First-principles data

With MACE-MPA-0 (machine-learned potential), we obtain for the barium iron manganese phosphide BaFeMnP2 (space group No. 119) a cell volume per atom of 18.3 Å³/atom.
Calculations on In2AsPS6 (space group No. 47) with N12-SX yield a calculated band gap E_g of 2.00 eV.
Calculations on intermetallic TiPt3 (space group No. 59) (on the lattice of TiNi3) with PBEsol yield a calculated band gap E_g of 0.00 eV.
With PBEsol, we obtain for NbW5Mo (space group Fmm2) a min. optical phonon freq. at Γ (imag. as negative) of 51.74 1/cm.